{"compound": "Ga2Ge2Te5", "space_group": "P-3m1", "system": "on the lattice of Sc2Ge2Te5", "method": "LDA", "calculated Eg [eV]": 0.0}